DFT results

Ta2CuLaO7 (space group I-4m2) by r²SCAN (remark: doubtful: so small a gap may close between the k-points) -> calculated band gap 0.10 eV
B2 AlSc (space group Pm-3m) by LDA -> calculated band gap 0.00 eV
GaRePt2 (space group Fm-3m), on the lattice of Pt2MnGa by LDA -> calculated band gap 0.00 eV
ZrO2 (space group P42/nmc), -2% uniaxial strain along [110] by LDA -> calculated band gap 3.97 eV [observed: unstrained ZrO2 (tetragonal, P42/nmc): band gap = 5.8 eV]
alpha-aluminum oxide (space group R-3c), -1.2% biaxial strain in the (0001) plane by GW (G0W0 from PBE) -> calculated band gap 8.82 eV [observed: unstrained Al2O3 (sapphire, R-3c): band gap = 8.86 eV (perpendicular orientation)]
layered perovskite distrontium ruthenate (space group I4/mmm), +1.6% biaxial strain in the (001) plane by PBE -> calculated band gap 0.00 eV
GaSc2N3 (space group P-3m1), -2.25% biaxial strain in the (0001) plane by PBEsol -> calculated band gap 0.69 eV
CdMn3Se4 (space group P3m1), +2.4% biaxial strain in the (0001) plane, other dimensions held by PBE0 -> calculated band gap 2.24 eV
SnGeSSe3 (space group P3m1), -0.8% biaxial strain in the (0001) plane by GW (G0W0 from PBE) -> calculated band gap 0.59 eV
MgPb2S2Se (space group P-3m1), +3% biaxial strain in the (0001) plane by GW (G0W0 from LDA) -> calculated band gap 1.18 eV
YCd4SbO4 (space group P4/mmm), on the lattice of YCd4AsO4 by r²SCAN -> calculated band gap 0.67 eV
CuAlO2 (cuprous aluminate) (space group R3m) by PW91 -> calculated band gap 0.00 eV
Co2Zr2PSb (space group R3m), at 1.5 GPa by RPBE -> calculated band gap 1.07 eV
Al2InSb3 (space group P3m1), +0.5% uniaxial strain along [1-100] by GW (G0W0 from PBE) -> calculated band gap 0.93 eV
Ge2ZrTiO6 (space group Fm-3m) by GW (G0W0 from PBE) -> calculated band gap 1.70 eV
Ga2In2P3As (space group R3m), -1.5% uniaxial strain along [0001] by r²SCAN -> calculated band gap 0.68 eV
TiZrHfGeO8 (space group I-4), +3% biaxial strain in the (001) plane by HSE06 -> calculated band gap 4.60 eV
TaNb3N4 (space group P3m1), at 6 GPa by PW91 -> calculated band gap 0.00 eV
Rb2Se3 (space group Cmc21) by HSE06@PBE -> calculated band gap 1.36 eV
Zr2CN (space group C2/m) by LDA (VWN) -> calculated band gap 0.00 eV
HfZr3S8 (space group R-3m) by PBE -> calculated band gap 0.00 eV
Sc2O3 (scandia) (space group C2/m) by HSE06 -> calculated band gap 5.58 eV [observed: Sc2O3 (cubic, Ia-3): band gap = 6.0 eV]
BiSb (bismuth antimonide) (space group F-43m) by PBE -> calculated band gap 0.00 eV
CdSnCs2I6 (space group P4/m), +0.75% biaxial strain in the (100) plane by PBE -> calculated band gap 0.76 eV